r2SCAN+rVV10 on rescaled rev-vdW-DF2 geometries gives atomic N adsorbed as a layer on the Si-terminated (10-12) face of TaSi2 (nitrogen coverage 9.8 nm⁻²) (remark: the same calculation in rev-vdW-DF2 missed its lab check on pure metals; the layer reconstructs the surface, and other reconstructions may be lower) a mean adsorption energy per N atom (N taken from gaseous NH3 minus 3/2 H2, negative if exothermic) of -0.06 eV.